Sr7GeTa32O88 (space group P312) was studied in r2SCAN with spin-orbit coupling, where its overall proportion of CBM spin polarization along one axis from r2SCAN equals 62 % and its valley splitting at the valence band maximum (r2SCAN) equals 0.000 meV.

a (101)-oriented W13Mo3 surface (space group No. 38) was studied in r2SCAN meta-GGA, where its specific surface energy equals 3.6 J m-2.

Within r2SCAN+rVV10, Ca4Ta6O19 (space group No. 197) is found to have a magnetic moment of 0.0 μ_B/atom.

Within r2SCAN meta-GGA, the (13-4) surface of Hg8Zn7BeS16 (space group P1) is found to have a specific surface energy of 0.3 J m-2.